Formula & Symmetry & Case & Functional & Remark & Result \\
\hline
cubic niobium(IV) carbide (NbC) & Fm-3m & Pd(Nb), rich limits set by the pure elements or spontaneous vacancies, ignoring other compounds & DFT (r2SCAN) & not checked against measurements & solution energy of Pd under Nb-rich conditions, relative to bulk Pd 3.30 eV; solution energy of Pd under C-rich conditions, relative to bulk Pd 3.24 eV \\
Ni2Si & Pnma & interstitial Na & optB86b-vdW on r2SCAN geometries & not checked against measurements; the whole cell distorts, so it may depend on the cell's size; it pushes an atom of Ni off its site & solution energy of Na relative to bulk Na 5.04 eV \\
hexagonal molybdenum monophosphide (MoP) & P-6m2 & C(i), most stable site, C taken from CH4 with release of H2 & PBEsol on rescaled r2SCAN geometries & not checked against measurements & dissolution energy neglecting zero-point vibrations 5.11 eV; energy of dissolution (r2SCAN ZPVE included) 4.55 eV \\
an extra Ni atom in amorphous LaAlO3 & - & charge 0, mean over cells' lowest sites & r2SCAN+rVV10 on r2SCAN geometries & not checked against measurements; a learned potential made the glass & solution energy relative to bulk Ni 1.58 eV; dissolution energy with respect to a free Ni atom -3.27 eV \\
cubic platinum dialuminide (PtAl2) & Fm-3m & Bi(Pt), rich limits set by the pure elements or spontaneous vacancies, ignoring other compounds & PBEsol on r2SCAN geometries & not checked against measurements & solution energy of Bi under Pt-rich conditions, relative to bulk Bi 3.10 eV; solution energy of Bi under Al-rich conditions, relative to bulk Bi 0.50 eV \\
trigonal tantalum heminitride (Ta2N) & P-31m & B(i), most stable site, B taken from B2H6 with release of H2 & r2SCAN+rVV10 on rescaled r2SCAN geometries & not checked against measurements; the lowest interstitial has a host atom off its site, which may take a high barrier to reach; in the undisturbed crystal it would dissolve less, bind to vacancies more strongly and perhaps move faster & dissolution energy neglecting zero-point vibrations 0.14 eV; energy of dissolution (r2SCAN ZPVE included) -0.17 eV \\
hexagonal molybdenum monocarbide (MoC) & P-6m2 & Ca(Mo) & PBEsol on r2SCAN geometries & not checked against measurements & Ca impurity formation energy, referenced to bulk Ca and bulk Mo 5.29 eV \\
cubic titanium(IV) carbide (TiC) & Fm-3m & Be(Ti), rich limits set by the pure elements or spontaneous vacancies, ignoring other compounds & optB86b-vdW on r2SCAN geometries & not checked against measurements & solution energy of Be under Ti-rich conditions, relative to bulk Be 4.14 eV; solution energy of Be under C-rich conditions, relative to bulk Be 3.27 eV \\